First-principles data

Crystal & System & Method & Remark & Surface relaxation of the metal-layer spacing d_1,2 compared with the bulk crystal (first layer outermost, mean of both surfaces) [%] & Surface relaxation of the metal-layer spacing d_2,3 compared with the bulk crystal (first layer outermost, mean of both surfaces) [%] \\
\hline
a free-standing (111) film of 5 cation layers cut from monoclinic (P21/c) ZrO2 & with 3 HCl taken up on each face per 49 Å² cell & r2SCAN+rVV10 & not checked against measurements & 0.7 & 0.5 \\